DFT results

compound & space group & method & lightness in the CIE L*a*b* color space & a* & yellowness (b*) & CIELAB chroma \\
\hline
SrIr$_{3}$Si$_{7}$ & R$\bar{3}$c & r²SCAN & 71 & 3 & -3 & 4 \\
Pd8AlGe2 & Immm & r²SCAN & 82 & 0.00 & 2 & 2 \\